According to RPBE on r²SCAN geometries, an additional beryllium atom in the amorphous Ni₅₀Ta₅₀ matrix (relaxed from the largest voids, mean over sites) (remark: not checked against measurements; a learned potential made the glass) has a solution energy relative to bulk Be of -0.12 eV and a solution energy at the transition state of the lowest-barrier hop (bulk Be reference) of 1.04 eV. At the r²SCAN on r²SCAN+rVV10 geometries level, one H2 molecule in a-Hf₂Si₂O₅N₂ (at one cell's lowest site, centred 2.54 Å from the nearest atom of the undisturbed glass, closest contact H to N 2.41 Å) (remark: not checked against measurements; a learned potential made the glass) shows an insertion energy (from the gas phase, negative when bound) of 0.00 eV. According to PBEsol on r²SCAN geometries, an Agᵢ center in MoP (No. 187) (remark: not checked against measurements) has a solution energy of Ag relative to bulk Ag of 7.31 eV. According to PBEsol on rescaled r²SCAN geometries, the bound B–vacancy pair, with the vacancy on the Ru site, in Ru₂Al₃ (No. 139) (B next to 4 Ru and 1 Al, one Al atom moved from its own site to a site of Ru, including the vacancy's formation, B taken from B2H6 with release of H2, removed Ru referred to the pure element) (remark: not checked against measurements) has a dissolution energy neglecting zero-point vibrations of 2.16 eV and a ZPE-corrected solution energy (ZPE from r2SCAN) of 1.82 eV.